Computed values

MgAuO2 in Cmmm; r2SCAN with spin–orbit coupling (remark: The undoped crystal's own electrons and holes change the coefficient by 10 μV/K or more up to 10²⁰ per cm³ at 300 K, up to 10²⁰ at 600 K and up to 10²¹ at 900 K, and the second set's often at heavier doping and lower temperature too. Those values, of which some even have their sign reversed, hang on the overlap, and on giving electrons and holes the same relaxation time. r2SCAN can close a real gap. HSE06 gives these bands a gap of 0.37 eV); undoped conductivity over relaxation time (c, 300 K) 33 ×10¹⁸ per Ω m s; undoped conductivity over relaxation time (c, 600 K) 43 ×10¹⁸ per Ω m s; undoped conductivity over relaxation time (c, 900 K) 58 ×10¹⁸ per Ω m s